First-principles data

## diamond(111), with one H on each top C atom, after adsorbing 2.3 O per nm², removal of one surface atom as CO(g), surface unit cell of 0.88 nm²
HSE06//r2SCAN+rVV10 results
remark: not checked against measurements; an upper bound
lowest removal energy found among the sites, with any ligands supplied by the surface: 5.01 eV

## N2O* → N2* + O* on Mo(110) precovered with 1.7 C6H6/nm², 1.75 nm² surface supercell
harmonic transition-state theory on r2SCAN+rVV10//rev-vdW-DF2 results
remark: the same calculation in rev-vdW-DF2 missed its lab check on clean surfaces' barriers
log10 of the reverse rate constant in s⁻¹ at 300 °C, per site at unit coverages: -18.2
log₁₀ of the reaction probability per gas-surface collision at 300 °C, without blocking by the layer: 0.0

## 4H-SiC [P63mc], C on Si's site next to O on C's site, 4H polytype, charge +1, Cs symmetry
PBEsol at r2SCAN's lattice results
mean C–C distance (defect C to 3 neighbours): 1.555 Å
average distance between the defect O atom and 3 neighboring Si atoms: 1.840 Å

## the reaction Al(CH3CH(CH2)CH3)3Cl* + Ni(tmeda)Cl* → Ni(CH3CH(CH2)CH3)(tmeda)Cl* + Al(CH3CH(CH2)CH3)2Cl* on Al-terminated Ni2Al3(10-11), tmeda: tetramethylethylenediamine
rev-vdW-DF2 results
remark: this method missed its lab check; only an estimate, as no saddle converged; further bonds break past the saddle; the top lies below the separated reactants or products
activation energy relative to the separately adsorbed reactants: 2.38 eV

## monoclinic hafnium oxide [No. 14], pair made of Hf-site La and the Li interstitial, minimum-energy configuration at every charge state
r2SCAN meta-GGA results
remark: the supercell may bias an open shell's anisotropy; not checked against measurements
dΔE_f/dε for (001) in-plane biaxial strain (positive in tension), q = +1, ε_F = 0 at the VBM: -255 meV/%
dE^f/dε under [100] uniaxial tension, charge state +1, E_F = E_V: -62 meV/%

## clean Ru(0001), band of the Al-O stretch of O bonded to Al, C and Ru (one mode per cell) at the reacting site after the step AlMe2(OiPr) → AlMe(OiPr)* + Me*, 1.0 nm² supercell
r2SCAN+rVV10 results
remark: such values missed their lab check in r2SCAN+rVV10; the product may have lower forms
harmonic frequency: 515 cm^-1

## antiferrodistortive strontium titanate, pair made of Sr-site Na and the H interstitial, charge 0, atom: Na with 1 H at 2.21 Å, 10 O at 2.41 to 3.05 Å and 2 Ti at 3.05 to 3.07 Å, part of the defect
HSE06 ΔSCF on r2SCAN geometries results
remark: such values missed their lab check, which had only other elements
Na 1s XPS chemical shift vs. Na on the Sr site (q = -1): -0.14 eV

## amorphous In-Zn-O with In:Zn = 2:1, Zn atom (bonded to 4 O; 3.16 Å from the defect) at interstitial H (charge -1; as H on metal; nearest metals In at 1.9 Å, In at 2.0 Å, Zn at 2.9 Å, In at 3.1 Å and In at 3.1 Å)
HSE06 on r2SCAN geometries results
remark: such values missed their lab check; a learned potential made the glass; usually not the lowest form at this charge
⁶⁷Zn quadrupole coupling C_Q (eQV_zz/h): 28.1 MHz